NiF3 in R-3, (10-11) surface, ending in F over Ni, from the bulk band edges / r2SCAN+U (remark: The electron affinity lies outside the usual range, so it may be wrong) / E$_{vac}$ − E$_{VBM}$: 9.81 eV
zinc-blende gallium antimonide in F$\bar{4}$3m, vacancy–vacancy defect pair (VSb–VGa) / DFT (r2SCAN) / metastable (0/-) acceptor level above the valence band: 0.28 eV / metastable (-/2-) double acceptor level above the valence band: 0.15 eV
Bi1 P1 Sr2 Zn1 in P2$_{1}$/m, Bi-site C (CBi) / hybrid DFT (HSE06) / (0/-) acceptor level above the valence band: 0.00 eV / (0/-) acceptor level below the conduction band: 0.84 eV
Sr$_{2}$V$_{2}$O$_{7}$ (strontium pyrovanadate) in C2/m, vanadium-site Ni (Ni$_\text{V}$) / r2SCAN with HSE06 band edges / number of unpaired spins in charge state +2: 3 / number of unpaired spins in charge state +1: 2 / number of unpaired spins in charge state 0: 5 / number of unpaired spins in charge state -2: 3 / number of unpaired spins in charge state -3: 2
YBr2F in P63/mmc / r2SCAN+rVV10 / energy above the convex hull: 0.0 meV per atom / cohesion energy: 4.99 eV/atom / crystal density: 4.69 g/cm³
ordered Mg$_{1.5}$Zn$_{0.5}$In(100) surface in P4/mmm, terminated by a half layer of ZnIn$_{2}$ over 3 Mg / DFT (r2SCAN) / mean of the two principal surface stresses (tension positive): 0.8 N/m
orthorhombic perovskite scandium aluminate(100) surface, terminated by 2 O over Sc, from the bulk band edges / hybrid DFT (HSE06) / E$_{vac}$ − E$_{VBM}$: 7.78 eV
minrecordite (CaZn(CO$_{3}$)$_{2}$), vacant O site (VO) / r2SCAN with HSE06 band edges / number of unpaired spins in charge state +2: 0.00 / number of unpaired spins in charge state +1: 1 / number of unpaired spins in charge state 0: 0.00 / number of unpaired spins in charge state -1: 1 / number of unpaired spins in charge state -2: 0.00